First-principles data

With MS-PBEl, we obtain for EuGe2-type barium silicide a calculated band gap of 0.00 eV. As measured, BaSi2 (Pnma) has a band gap of 1.3 eV.